formula, system, method, remark, result
"BPSG (Si28B6P4O75 model, Si:B:P = 14:3:2)", "reaction B-O + HCl → B-Cl + H-O of one molecule with one B-O bond, unreacted molecule beside a typical bond of length 1.36 Å, where the B under attack has 3 O neighbors and the departing O has 1 B and 1 Si, at 137° to the bond", r2SCAN+rVV10, the glass is a bond-switching model, q_Bader(attacked B) 2.44 e; Bader charge on the leaving O atom -1.62 e; q_Bader(Cl of the molecule) -0.37 e; Bader charge on the transferred H atom 0.37 e
amorphous sp²-bonded BN, "reaction B-N + NH3 → B-NH2 + H-N of one molecule with one B-N bond, at one 1.5 Å bond picked as typical, with the attacked B bonded to 3 N, and the leaving N to 3 B at angles of 114° and 115° to the bond, with the molecule beside it, before it reacts", r2SCAN+rVV10, the glass is a bond-switching model; other bonds change too, q_Bader(attacked B) 2.26 e; Bader charge on the leaving N atom -2.27 e; q_Bader(N of the molecule) -1.33 e; Bader charge on the transferred H atom 0.48 e
borosilicate glass with an atomic ratio B:Si = 4:15 (modeled as Si30B8O72), "reaction B-O + H2O → B-OH + H-O of one molecule with one B-O bond, at one 1.36 Å bond picked for a low transition state, with the attacked B bonded to 3 O, and the leaving O to 1 B and 1 Si at an angle of 141° to the bond, in the product", r2SCAN+rVV10, the glass is a bond-switching model, q_Bader(attacked B) 2.43 e; Bader charge on the leaving O atom -1.46 e; q_Bader(O of the molecule) -1.44 e; Bader charge on the transferred H atom 0.66 e
amorphous SiBCN with 8% H (modelled as Si28B24N54C8H10), "reaction B-C + H2 → B-H + H-C of one molecule with one B-C bond, at one 1.57 Å bond picked as typical, with the attacked B bonded to 2 N and 1 C, and the leaving C to 2 B and 2 Si at angles of 108°, 113° and 114° to the bond, in the product", r2SCAN+rVV10, the glass is a bond-switching model, q_Bader(attacked B) 2.11 e; Bader charge on the leaving C atom -2.16 e; Bader charge of the molecule-derived attacking H -0.63 e; Bader charge on the transferred H atom 0.03 e